Computed values

HSE06 predicts that Ag3Cl8KZn2 (Pmn21) has a calculated electronic band gap of 3.89 eV.
r2SCAN gives BiGaSn2 (I-42d) a shear modulus of 21 GPa and an elastic modulus (E) of 55 GPa.
r²SCAN+rVV10 gives BeMgTe2 (Pna21) a minimum directional electron effective mass of 0.23 m₀, an effective electron mass m_n* in the direction of largest mass of 0.83 m₀, an energy separation to the next conduction band at the CBM of 0.37 eV, a minimum interband spacing to the next-higher band over near-edge electron states of 0.00 eV, a splitting between the spin-up and spin-down conduction band minima of 0.00 eV and a lowest hole effective mass in any crystal direction of 0.46 m₀.
r2SCAN predicts that GeK4SiSn2 (I-4) has a formation energy per atom of -0.29 eV atom⁻¹.
r2SCAN gives As6InSi18 (C2/m) a net spin moment of 0.00 μB/atom.
r2SCAN predicts that Co2Cr3O12 (P21/c) has a formation energy per atom of -1.57 eV atom⁻¹.
r2SCAN gives HfMg2O6Zr (R3) a mean atomic volume of 11.4 Å³/atom.
PBEsol predicts that the (120) B6GeLi surface (Cmce) has a surface energy per unit area of 2.49 J/m^2.